First-principles data

* BaCu3Se3 (space group Immm): r2SCAN density 5.94 g/cm³, energy above competing phases 19 meV/atom, cohesive energy 3.85 eV/atom, states at Fermi level 0.52 per eV per atom
* ZnGeAsP (space group I212121): r2SCAN density 4.78 g/cm³, energy above competing phases 7 meV/atom, cohesive energy 3.15 eV/atom
* ordered Mg0.2Hg0.8Te (space group I-4m2): r²SCAN+rVV10 density 7.06 g/cm³, energy above competing phases 7 meV/atom, cohesive energy 2.06 eV/atom
* Sc6As5Te (space group P63/mmc): r2SCAN density 5.02 g/cm³, energy above competing phases 4 meV/atom, cohesive energy 4.98 eV/atom, states at Fermi level 0.25 per eV per atom
* Sc3AlSi2 (space group Cmcm): r2SCAN density 3.17 g/cm³, energy above competing phases 31 meV/atom, cohesive energy 4.90 eV/atom, states at Fermi level 0.55 per eV per atom
* Cs2PaF7 (space group C2/c): r2SCAN density 5.67 g/cm³, energy above competing phases -25 meV/atom, cohesive energy 5.16 eV/atom
* Li2Y4InGe4 (space group C2/m): r2SCAN density 5.47 g/cm³, energy above competing phases 3 meV/atom, cohesive energy 4.25 eV/atom, states at Fermi level 0.25 per eV per atom
* Mg6TlIn3 (space group P2_1/m): r2SCAN density 5.09 g/cm³, energy above competing phases 19 meV/atom, cohesive energy 2.05 eV/atom, states at Fermi level 0.37 per eV per atom
* Ti3Nb (space group Fm-3m): PBEsol density 5.89 g/cm³, energy above competing phases 82 meV/atom, states at Fermi level 2.08 per eV per atom
* Y2Bi (space group I4/mmm): r²SCAN+rVV10 density 7.30 g/cm³, energy above competing phases 28 meV/atom, cohesive energy 4.51 eV/atom, states at Fermi level 0.79 per eV per atom
* YSc4Se6 (space group Cmcm): r2SCAN density 5.08 g/cm³, energy above competing phases 31 meV/atom, cohesive energy 5.17 eV/atom, states at Fermi level 0.38 per eV per atom
* Ca3ZnO (space group Cmcm): r2SCAN density 2.95 g/cm³, energy above competing phases 141 meV/atom, cohesive energy 3.36 eV/atom, states at Fermi level 0.37 per eV per atom